First-principles data

We ran CCSD(T)//ωB97X-D3(BJ) on the gas-phase dissociative electron attachment e⁻ + GaMe(NHMe) → Ga(NHMe) + CH3⁻ (remark: not checked against measurements) and found that its thermochemical threshold Eth(0 K) is 1.06 eV. When hydroxylated α-Al2O3(0001) with 15.3 bridging OH/nm², after substitution of 5.1 OH/nm² by Cl (1.37 nm^2 surface supercell) is calculated with r2SCAN+rVV10 (remark: a rebuilt layer, which a real surface needn't reach), the nbb,broken per simulation cell is 6. When *TiCl → *Ti + *Cl on TiSi2(021) (C49 phase, Si-terminated, a < c < b) is calculated with r2SCAN+rVV10//rev-vdW-DF2 (remark: the same calculation in rev-vdW-DF2 missed its lab check; the surface itself rearranges), the forward activation barrier from the adsorbed reactant is 1.35 eV. When the reaction Ir(CH2CHCHCH2)Cp(g) + N2H4(g) → Ir(s) + 9/2 C2H2(g) + 3 H2(g) + N2(g) is calculated with ωB97M-V with measured sublimation enthalpies (remark: this method missed its lab check), the ΔHr at 298 K is 7.49 eV. We ran HSE06 on r2SCAN geometries on an In atom (bonded to 5 O; 3.77 Å from the defect) at an O vacancy holding one H (charge +1; as H on metal; the missing O was bonded to 1 Ga and 3 Zn; nearest metals Zn at 1.7 Å, Zn at 1.9 Å, Zn at 2.1 Å, Ga at 2.7 Å and In at 3.5 Å) in amorphous In-Ga-Zn oxide (In:Ga:Zn = 1:2:1) (remark: such values missed their lab check, which had only other elements; a learned potential made the glass) and found that its ¹¹⁵In nuclear quadrupole coupling constant (C_Q) is -129 MHz. We ran transition-state theory on ωB97M-V//r2SCAN+rVV10 on the reaction O-H* + IiPr → O* and (IiPr·H)* (IiPr = 1,3-diisopropylimidazol-2-ylidene) on amorphous SiO2 with 4.1×10¹⁴ OH/cm² (lateral cell area 1.45 nm², under 10 Pa of gas) (remark: r2SCAN+rVV10 missed its lab check on sticking probabilities; no saddle was found; one patch of a glass that a learned potential made; the product can fall back, so it assumes a further step that takes 1 s; the reference surface relaxed to a lower form; the slab has a lower form) and found that its log₁₀ of the net reaction rate per surface site (s⁻¹) at 150 °C, side reactions ignored is 4.3, its log₁₀ of the net reaction rate per surface site (s⁻¹) at 250 °C, side reactions ignored is 4.3, its log₁₀ of the net reaction rate per surface site (s⁻¹) at 350 °C, side reactions ignored is 3.1 and its log₁₀ of the net reaction rate per surface site (s⁻¹) at 450 °C, side reactions ignored is 0.6. We ran HISS on interstitial H near the interface of nitrided SiO2 on 4H-SiC(11-20) (5.3 Å into the 4H-SiC from interface 2, bonded to 1 C + 1 Si at charge +1, bonded to 4 Si at charge -1) (remark: one site in one model; shallow levels aren't counted; its depth differs with its charge) and found that its equilibrium defect charge at EF − EV = 0, referenced to the 4H-SiC valence band is 1 e and its q at EF = E_CBM (4H-SiC) is -1 e. We ran optB88-vdW//r2SCAN+rVV10 on a full inhibitor layer of butanethiol (bound by BuSH + OH* → C4H9S* + H2O) on amorphous MoO3 with 4.1 OH per nm² (a model of molybdenum's native oxide) (1.46 nm² cell, 4.1 molecules per nm²) (remark: r2SCAN+rVV10 missed its lab check on layers' densities and losses; one patch of a glass that a learned potential made; the full layer is unfavourable at 200 °C and 100 Pa; this layer may not form) and found that its average reaction energy per molecule is -0.27 eV and its adsorption reaction energy of the weakest-bound molecule in the layer (negative = exothermic) is 0.07 eV. When an O atom (bonded to 1 In and 2 Ga; to 1 In, 2 Ga and 1 Zn without the defect; 2.27 Å from the defect) at interstitial H (charge +1; as a hydroxyl; nearest metals Zn at 2.4 Å, In at 2.7 Å, Ga at 2.8 Å, In at 2.8 Å and Zn at 3.0 Å) in amorphous In-Ga-Zn oxide (In:Ga:Zn = 5:1:3) is calculated with r2SCAN meta-GGA (remark: not checked against measurements; a learned potential made the glass; without the cell's charged background, about 0.2 eV higher per unit of positive charge; with the core hole its sign may differ), the initial-state ΔBE(O 1s) vs. the O mean in the defect-free film is 0.54 eV and the initial-state contribution to the O 1s binding energy shift, referenced to the same atom with no defect present is -0.23 eV. When the reaction Si-N + HBr → Si-Br + H-N of one molecule with one Si-N bond in hydrogenated amorphous silicon carbonitride (SiCN:H) with 39% H (modelled as Si36N22C28H54) (at one 1.79 Å bond picked for a low product, with the attacked Si bonded to 4 N, and the leaving N to 3 Si at angles of 112° and 127° to the bond, at the transition state) is calculated with r2SCAN+rVV10 (remark: the glass is a bond-switching model), the imaginary wavenumber ν̃‡ with the spectator glass atoms fixed is 1098 1/cm, the distance between the attacked Si and the leaving N is 1.89 Å, the distance from the molecule-derived Br to the attacked Si site is 3.01 Å, the interatomic distance between the reacting molecule's Br and the migrating H is 1.71 Å and the distance between the leaving N and the transferred H is 1.50 Å. We ran PBEsol on r2SCAN geometries on an excess Cu atom in non-crystalline Na2Si2O5 (most stable site in each amorphous cell, cell-averaged) (remark: not checked against measurements; a learned potential made the glass) and found that its (2+/1+) double donor level above the valence band is 0.49 eV and its (1+/1−) transition level above the valence band is 3.08 eV. When gaseous SiHEt3⁺ (doublet, cation of: triethylsilane) is calculated with ωB97X-D3(BJ), the q_Hirshfeld(Si) is 0.48 e, the Hirshfeld charge q of the H atom bonded only to the central Si is -0.04 e, the least positive Hirshfeld charge on one ethyl ligand is 0.08 e, the most positive Hirshfeld charge on one ethyl ligand is 0.40 e, the Hirshfeld spin population on the Si atom is 0.19 and the net Hirshfeld spin population at the lone H ligand of the central Si is 0.02. We ran r2SCAN meta-GGA on substitutional F on the O site in amorphous In-Ga-O (In:Ga = 1:5) (charge -1, as a fluoride ion, with two electrons trapped near it, with F bonded to Ga at 1.97 Å, Ga at 2.00 Å) (remark: a learned potential made the glass; the ion has left its site, so it's more like an interstitial near a neutral vacancy) and found that its highest local vibrational mode frequency of the defect (harmonic, frozen host) is 435 1/cm and its AIM charge q(F) of that atom is -0.80 e. We ran HSE06 ΔSCF on r2SCAN geometries on a gallium monovacancy next to a tin atom occupying a gallium lattice site (V_Ga–Sn_Ga) in wurtzite gallium(III) nitride (space group #186) (charge -2, atom: Sn with 4 N at 1.96 to 2.13 Å, part of the defect) (remark: such values missed their lab check, which had only other elements) and found that its ΔEB(Sn 3d) relative to Sn_Ga (q = +1) is -1.42 eV. We ran PBEsol (partly with r2SCAN force constants) + T-matrix and Boltzmann transport on a sulfur substitutional (S_Si) in diamond cubic elemental silicon (1 × 10²⁰ cm⁻³ defects in the +1 charge state, 1 unpaired electron each, excluding scattering by free carriers) (remark: the same calculation in r2SCAN missed its lab check on dopants that give free carriers; leaves out scattering by the defect's spin or reorientation; from a small supercell, whose images affect the defect strongly) and found that its phonon thermal conductivity degradation (T = 300 K) is 46 % and its defect contribution to the thermal resistivity at 300 K is 6.4 m K/kW. We ran HSE06 (relaxed in HSE06) on O vacancy in amorphous In–Ga–Zn–O with a cation ratio In:Ga:Zn of 2:1:3 (mean over sites, Fermi level at the conduction band minimum, against ½O2) (remark: a learned potential made the glass; not checked against measurements; some of its traps are shallow in r2SCAN, and may ionise in a larger cell) and found that its E_f (q = 0) is 3.40 eV. When Mo(100) slab, initially bare, with Cl surface coverage of 20.2 atoms per square nanometre (0.79 nm^2 surface supercell) is calculated with r2SCAN+rVV10 (remark: a rebuilt layer, which a real surface needn't reach; r2SCAN+rVV10's magnetism here may be an artefact), the q_Cl from Bader charge analysis, averaged over added Cl with 2 Mo in the first coordination shell is -0.56 e and the mean Cl-Mo bond length for added chlorine bonded to 2 Mo is 2.460 Å. When gaseous Mo(CO)(CNMe)⁻ (doublet, anion of: carbonyl(methyl isocyanide)molybdenum) is calculated with ωB97X-D3(BJ), the ZPVE is 1.483 eV. We ran r2SCAN+rVV10 on AlMe2Cl adsorbed on bare monoclinic HfO2(-111) (coverage 0.76 per nm², intact) and found that its surface deformation energy is 0.80 eV, its adsorbate contribution to the deformation energy is 0.92 eV, its adsorbate-slab interaction energy, excluding deformation energies is -4.66 eV and its dispersion component of the adsorption energy from the nonlocal correlation functional is -0.43 eV. We ran r2SCAN meta-GGA on Rh3Se8 (rhodium selenide) (space group #148) (at the r2SCAN equilibrium geometry) and found that its ballistic conductance per unit area across the (0001) plane is 0.0837 ×10¹⁵ S/m², its ballistic conductance per unit area across the (10-10) plane is 0.249 ×10¹⁵ S/m², its ballistic conductance per unit area across the (11-20) plane is 0.246 ×10¹⁵ S/m² and its ballistic conductance per unit area across the (10-11) plane is 0.209 ×10¹⁵ S/m². We ran r2SCAN+rVV10 on adsorbed SiH3Cl on bare Ru(0001) (coverage 0.99 per nm², reacted: split into SiCl (on Ru) and 3 × H (on Ru), 3 Si-H bonds opened) and found that its shortest Si-Ru bond length between adsorbate and surface is 2.33 Å and its shortest H-Ru bond length between adsorbate and surface is 1.65 Å. When the reaction 1/2 Br2(g) → Br(surface) on Al(110) slab, initially bare, with Br surface coverage of 8.9 atoms per square nanometre (0.90 nm^2 surface supercell) is calculated with rev-vdW-DF2//r2SCAN+rVV10 (remark: r2SCAN+rVV10 missed its lab check; a rebuilt layer, which a real surface needn't reach), the average ΔE of reaction over the coverage range from zero to the present coverage is -1.89 eV and the mean reaction energy between 6.7 nm⁻² and this coverage is -1.70 eV. When H randomly substituted for C in WC (tungsten monocarbide) (space group #187) (defect-to-lattice-site ratio 11.8:100, corresponding to 24% of the carbon positions) is calculated with GGA-PBEsol (remark: not fully relaxed), the theoretical density is 15.7 g/cm^3 and the volume dilatation referred to a perfect lattice of as many sites (uncertain by no less than 0.5 percentage points) is -0.7 %. When the second transition state for H3PO4-assisted hydrolysis of the Si–N bond in the SiCN cluster model Si(OH)3-NHCH3 in aqueous solution (3 further explicit waters, etchant at 1 mol/L, associative path; at this point: H transfer) is calculated with B3LYP-D4/C-PCM, the Si–N(leaving group) distance is 1.957 Å and the magnitude of the unstable-mode frequency is 635 1/cm. We ran ωB97X-D3(BJ) on the gas-phase TS for protolytic formation of MoCl4I from MoCl5 and HI with release of HCl (doublet PES) and found that its incipient H–Cl bond distance is 1.70 Å and its forming-bond H-Cl Mayer BO is 0.31. We ran HSE06 on r2SCAN geometries on InGaZnO4 (R3m) with Ce on 11.1% of the Ga sites (1.4×10²¹ cm⁻³) (crystal with Ga and Zn in separate layers, periodic array of neutral dopants, at the undoped r2SCAN lattice, no spin-orbit coupling) (remark: not checked against measurements; one dopant per cell can't show mixed charge states) and found that its free carriers per dopant in the host bands is 0.00. When CH3N(CH)CHCH(O)N(CH3)CH3(a) → CH3N(C)CHCH(O)N(CH3)CH3(a) + H(a) on the Co(0001) facet is calculated with optB88-vdW//rev-vdW-DF2 (remark: not checked against measurements), the reaction energy E_rxn, non-interacting separate adsorbates is -0.17 eV. We ran rev-vdW-DF2 on the (130) surface of ScSi (space group Cmcm) (outer planes as cut: Si/Sc/Sc/Si at depths of 0.0/0.4/0.8/1.2 Å, axes: 4.0 × 9.9 × 3.7 Å) (remark: not checked against measurements) and found that its E_vac − EF is 4.17 eV. When the aqueous [CdCl3(OH)(H2O)]²⁻ ion (triangular bipyramid, multiplicity 1) is calculated with ωB97M-V/SMD//B3LYP-D4 with 12 explicit outer waters, the combined IAO charge of all outer-sphere H2O molecules is -0.56 e. We ran r2SCAN + spin-orbit coupling + Boltzmann transport with a constant mean free path on GeNb3S6 (space group #193) (at the r2SCAN equilibrium geometry) (remark: the same calculation in r2SCAN missed its lab check; so anisotropic that a polycrystal's value can lie far from the mean) and found that its single-band carrier concentration at 295 K from the absolute value of the mean RH is 0.500 ×10²² cm⁻³ and its Hall-effect mobility at 295 K per nm of carrier mean free path is 3.54 cm² V⁻¹ s⁻¹. We ran GGA-PBEsol on Hf-doped SrTiO3 perovskite (1 Hf replacing Ti per 4 f.u.) (pseudomorphic (110) film on SrRuO3, P1 phase, pseudocubic frame with a ≤ b) (remark: not checked against measurements; for one orientation of the dopants; the cell is polar, so this may be a frozen ferroelectric's response; omits the quantum motion that keeps real SrTiO3 non-polar; includes local shifts around the defects) and found that its ionic dipole moment per unit volume from formal charges is 12.2 μC/cm². When Er-doped wurtzite GaN with Er on 16.7% of cation sites (fully relaxed, single Ga40Er8N48 SQS, single domain) is calculated with GGA-PBEsol (remark: not checked against measurements), the piezoelectric stress constant e33 is 1.27 C m⁻², the piezoelectric stress constant e31 is -0.53 C m⁻², the piezoelectric stress constant e15 is -0.31 C m⁻² and the substrate-clamped piezoelectric coefficient (e31,f) is -1.04 C m⁻².